Calculated properties

Within transition-state theory on rev-vdW-DF2//r²SCAN+rVV10, the reaction SH* → S* + H* (decomposition of an adsorbed fragment; the group's H moves to a surface Si atom that is two bonds from its site, and its S atom bonds to a surface Si atom that is two bonds from its site) at the two atoms of one dimer (Si-SH and Si-H) on otherwise clean Si(001)-2×1 (2.36 nm² cell) (remark: r2SCAN+rVV10 missed its lab check on barriers; a spin crossing wasn't calculated) is found to have a log10[k(400 °C)/s⁻¹], starting from the first state of the path of 8.0, a log10[k(600 °C)/s⁻¹], starting from the first state of the path of 9.0, a log10[k(800 °C)/s⁻¹], starting from the first state of the path of 9.6 and a log10[k(1000 °C)/s⁻¹], starting from the first state of the path of 10.1.